Relaxed structures from a DFT study of C on S's site next to a vacancy of S in MoS2 (P63/mmc); 2H polytype, at the measured lattice

They can include metastable forms, forms that only their symmetry keeps from distorting, and reference structures, such as a clean host or a free molecule. Many lattices were held, and may come from another functional. Learned potentials proposed many of the starting structures, and made any amorphous part.

A supercell with the defect (1 C, 24 Mo and 46 S atoms), relaxed in r2SCAN:
71
Lattice="0 10.9777 0 9.507 -5.4889 0 -3.169 0 -12.324" pbc="T T T"
S 3.19 -1.833 -10.802
S -1.597 0.933 -10.805
S 1.565 0.923 -10.787
S 4.761 0.892 -10.802
S 6.337 3.642 -10.786
S -0.022 3.656 -10.802
S 3.169 3.654 -10.807
S -1.593 6.381 -10.802
S 1.604 6.412 -10.788
S 4.764 6.421 -10.805
S -0.002 9.144 -10.807
Mo 6.337 -3.678 -9.254
Mo 1.576 -0.923 -9.251
Mo 4.743 -0.914 -9.253
Mo -1.574 4.576 -9.253
Mo 1.591 4.566 -9.25
Mo 4.743 4.57 -9.251
Mo -1.577 10.059 -9.251
Mo -0.028 1.841 -9.233
Mo 3.169 1.832 -9.248
Mo 6.336 1.796 -9.24
Mo -0.002 7.322 -9.249
Mo 3.195 7.33 -9.233
C 6.339 -1.835 -8.593
S 3.201 -1.804 -7.682
S -1.623 0.929 -7.679
S 1.576 0.916 -7.703
S 4.751 0.869 -7.682
S 6.338 3.646 -7.704
S -0.032 3.684 -7.681
S 3.168 3.656 -7.686
S -1.582 6.359 -7.683
S 1.592 6.406 -7.703
S 4.792 6.417 -7.68
S 0 9.145 -7.686
S 6.339 -3.65 -4.635
S 1.586 -0.912 -4.634
S 4.759 -0.913 -4.634
S 7.917 -0.912 -4.638
S 0 1.832 -4.64
S 3.171 1.833 -4.635
S 6.339 1.833 -4.634
S 1.588 4.58 -4.638
S 4.756 4.578 -4.633
S 7.924 4.577 -4.633
S 0.002 7.322 -4.634
S 3.172 7.324 -4.635
Mo 7.925 -4.569 -3.082
Mo 3.173 -1.825 -3.08
Mo 6.341 -1.825 -3.075
Mo 1.585 0.92 -3.083
Mo 4.756 0.918 -3.081
Mo 7.925 0.917 -3.081
Mo 0.001 3.664 -3.09
Mo 3.17 3.663 -3.081
Mo 6.34 3.663 -3.079
Mo 1.587 6.407 -3.082
Mo 4.757 6.409 -3.08
Mo 0.002 9.152 -3.08
S 6.342 -3.657 -1.526
S 1.586 -0.909 -1.528
S 4.755 -0.91 -1.525
S 7.931 -0.913 -1.527
S 0.001 1.839 -1.53
S 3.169 1.834 -1.529
S 6.34 1.832 -1.527
S 1.581 4.575 -1.53
S 4.754 4.578 -1.527
S 7.924 4.579 -1.527
S 0.002 7.321 -1.528
S 3.171 7.322 -1.527

A supercell with the defect (1 C, 24 Mo and 46 S atoms), relaxed in HSE06:
71
Lattice="0 10.9777 0 9.507 -5.4889 0 -3.169 0 -12.324" pbc="T T T"
S 3.183 -1.834 -10.786
S -1.596 0.925 -10.789
S 1.561 0.923 -10.769
S 4.756 0.896 -10.786
S 6.336 3.637 -10.768
S -0.017 3.655 -10.786
S 3.167 3.653 -10.789
S -1.591 6.385 -10.786
S 1.605 6.412 -10.769
S 4.76 6.414 -10.789
S -0.002 9.143 -10.79
Mo 6.336 -3.68 -9.257
Mo 4.741 -0.914 -9.256
Mo -1.575 4.575 -9.256
Mo 1.573 -0.923 -9.249
Mo -0.031 1.841 -9.232
Mo 3.165 1.833 -9.247
Mo 6.335 1.793 -9.238
Mo 1.591 4.567 -9.249
Mo 4.742 4.566 -9.249
Mo -0.001 7.322 -9.247
Mo 3.196 7.331 -9.231
Mo -1.578 10.056 -9.249
C 6.337 -1.836 -8.615
S 3.198 -1.801 -7.698
S -1.628 0.925 -7.695
S 1.572 0.917 -7.717
S 4.745 0.867 -7.698
S 6.336 3.641 -7.718
S -0.033 3.688 -7.698
S 3.166 3.655 -7.7
S -1.579 6.356 -7.699
S 1.594 6.406 -7.718
S 4.794 6.413 -7.696
S -0.001 9.144 -7.7
S 6.341 -3.65 -4.618
S 1.587 -0.91 -4.617
S 4.76 -0.912 -4.617
S 7.92 -0.911 -4.621
S 0.001 1.834 -4.622
S 3.172 1.835 -4.618
S 6.341 1.834 -4.618
S 1.589 4.58 -4.621
S 4.757 4.579 -4.617
S 7.925 4.578 -4.617
S 0.003 7.323 -4.617
S 3.174 7.325 -4.618
Mo 7.926 -4.568 -3.082
Mo 3.174 -1.824 -3.08
Mo 6.342 -1.824 -3.076
Mo 1.587 0.921 -3.082
Mo 4.757 0.919 -3.081
Mo 7.926 0.918 -3.081
Mo 0.003 3.665 -3.088
Mo 3.172 3.664 -3.081
Mo 6.341 3.664 -3.079
Mo 1.589 6.408 -3.081
Mo 4.759 6.409 -3.08
Mo 0.003 9.153 -3.08
S 6.343 -3.655 -1.542
S 1.587 -0.909 -1.544
S 4.756 -0.909 -1.541
S 7.931 -0.912 -1.543
S 0.003 1.839 -1.546
S 3.17 1.835 -1.545
S 6.341 1.833 -1.544
S 1.584 4.577 -1.545
S 4.756 4.579 -1.543
S 7.926 4.579 -1.543
S 0.004 7.322 -1.544
S 3.173 7.323 -1.544

A supercell with the defect (1 C, 24 Mo and 46 S atoms), relaxed in PBEsol:
71
Lattice="0 10.9777 0 9.507 -5.4889 0 -3.169 0 -12.324" pbc="T T T"
S 3.182 -1.838 -10.798
S -1.594 0.924 -10.801
S 1.562 0.92 -10.784
S 4.756 0.895 -10.797
S 6.336 3.639 -10.783
S -0.016 3.651 -10.797
S 3.168 3.651 -10.804
S -1.592 6.384 -10.797
S 1.603 6.409 -10.784
S 4.757 6.412 -10.801
S -0.003 9.141 -10.805
Mo 6.335 -3.681 -9.259
Mo 1.574 -0.927 -9.251
Mo 4.742 -0.917 -9.257
Mo -1.576 4.572 -9.257
Mo 1.59 4.562 -9.251
Mo 4.74 4.566 -9.252
Mo -1.578 10.056 -9.252
Mo -0.028 1.837 -9.231
Mo 3.166 1.83 -9.248
Mo 6.335 1.795 -9.24
Mo -0.003 7.32 -9.25
Mo 3.191 7.326 -9.231
C 6.337 -1.839 -8.58
S 3.196 -1.805 -7.688
S -1.625 0.923 -7.685
S 1.576 0.911 -7.705
S 4.747 0.868 -7.689
S 6.336 3.645 -7.707
S -0.031 3.683 -7.687
S 3.166 3.653 -7.688
S -1.581 6.358 -7.69
S 1.588 6.401 -7.706
S 4.79 6.411 -7.686
S -0.002 9.142 -7.689
S 6.34 -3.649 -4.629
S 1.588 -0.91 -4.63
S 4.759 -0.909 -4.627
S 7.92 -0.908 -4.633
S 0.001 1.835 -4.637
S 3.174 1.836 -4.632
S 6.34 1.836 -4.63
S 1.59 4.583 -4.635
S 4.758 4.582 -4.629
S 7.925 4.58 -4.629
S 0.003 7.326 -4.631
S 3.175 7.328 -4.63
Mo 7.926 -4.566 -3.082
Mo 3.174 -1.822 -3.078
Mo 6.343 -1.822 -3.075
Mo 1.587 0.923 -3.084
Mo 4.757 0.922 -3.079
Mo 7.927 0.921 -3.081
Mo 0.003 3.667 -3.089
Mo 3.173 3.667 -3.082
Mo 6.342 3.666 -3.078
Mo 1.589 6.411 -3.082
Mo 4.759 6.411 -3.078
Mo 0.004 9.155 -3.079
S 6.344 -3.653 -1.528
S 1.587 -0.906 -1.531
S 4.756 -0.907 -1.526
S 7.932 -0.91 -1.532
S 0.004 1.841 -1.535
S 3.169 1.837 -1.532
S 6.342 1.835 -1.529
S 1.585 4.579 -1.535
S 4.756 4.58 -1.529
S 7.926 4.582 -1.529
S 0.004 7.323 -1.53
S 3.172 7.325 -1.53

A supercell with the defect (1 C, 24 Mo and 46 S atoms), relaxed in RPBE:
71
Lattice="0 10.9777 0 9.507 -5.4889 0 -3.169 0 -12.324" pbc="T T T"
S 3.192 -1.839 -10.816
S -1.598 0.932 -10.819
S 1.565 0.918 -10.801
S 4.762 0.886 -10.815
S 6.336 3.639 -10.8
S -0.026 3.65 -10.815
S 3.168 3.65 -10.821
S -1.597 6.375 -10.816
S 1.601 6.408 -10.802
S 4.763 6.42 -10.818
S -0.003 9.14 -10.821
Mo 6.336 -3.677 -9.252
Mo 1.577 -0.929 -9.253
Mo 4.746 -0.92 -9.252
Mo 3.169 1.827 -9.25
Mo -1.58 4.569 -9.252
Mo 1.587 4.561 -9.253
Mo 4.742 4.568 -9.253
Mo -0.005 7.317 -9.251
Mo -1.578 10.058 -9.253
Mo -0.028 1.836 -9.234
Mo 6.335 1.794 -9.241
Mo 3.192 7.326 -9.233
C 6.338 -1.84 -8.549
S 3.199 -1.809 -7.67
S -1.624 0.926 -7.668
S 1.577 0.911 -7.692
S 4.75 0.866 -7.671
S 6.336 3.645 -7.693
S -0.033 3.679 -7.67
S 3.166 3.653 -7.676
S -1.584 6.356 -7.672
S 1.588 6.4 -7.692
S 4.789 6.414 -7.668
S -0.001 9.141 -7.676
S 7.919 -0.909 -4.652
S 0.001 1.837 -4.652
S 6.341 -3.646 -4.65
S 1.587 -0.907 -4.647
S 4.761 -0.91 -4.649
S 3.172 1.838 -4.648
S 6.341 1.837 -4.648
S 1.589 4.583 -4.65
S 4.757 4.582 -4.646
S 7.925 4.581 -4.646
S 0.003 7.326 -4.647
S 3.173 7.327 -4.648
Mo 7.926 -4.564 -3.082
Mo 3.174 -1.821 -3.081
Mo 6.343 -1.821 -3.077
Mo 1.586 0.924 -3.082
Mo 4.757 0.922 -3.082
Mo 7.927 0.92 -3.081
Mo 0.002 3.668 -3.088
Mo 3.171 3.668 -3.081
Mo 6.341 3.667 -3.08
Mo 1.589 6.411 -3.081
Mo 4.759 6.413 -3.082
Mo 0.004 9.156 -3.08
S 6.343 -3.652 -1.514
S 1.587 -0.906 -1.516
S 4.756 -0.906 -1.514
S 7.932 -0.91 -1.513
S 0.002 1.844 -1.515
S 3.17 1.837 -1.517
S 6.341 1.835 -1.515
S 1.582 4.579 -1.515
S 4.756 4.582 -1.515
S 7.926 4.583 -1.515
S 0.003 7.324 -1.515
S 3.173 7.326 -1.516
